Computed values

At the r²SCAN level, C substituting for Si at the coincidence interface of C54 TiSi2(001) with Ti-terminated TiN(111) (substituting for Si 0.2 Å from the interface plane, one solute atom per 1.38 nm², matched at 7:19 surface cells, rotated by 4.2°, TiN strained by -3.1% and -3.6%, with a the shortest axis and c the longest) (remark: not checked against measurements; an idealized interface, with no sites tried inside the TiN; may not be fully relaxed; the host has moments that may be an artifact; the interface was relaxed in a higher electronic state) shows a segregation energy from its most stable form, off the lattice sites beside an empty Si site, in bulk TiSi2 (negative if bound) of -1.78 eV.